Calculated properties

| compound | space group | method | result |
|---|---|---|---|
| La2Cu4Zn3Ga | P-4m2 | DFT (r2SCAN) | bulk resistivity times mean free path along the axis where the product is largest 25.7 ×10⁻¹⁶ Ω m² |
| RhPtGa | Pnma, No. 62 | DFT (r2SCAN) | bulk resistivity times mean free path along the axis where the product is largest 24.4 ×10⁻¹⁶ Ω m²; transport spin polarization 19 % |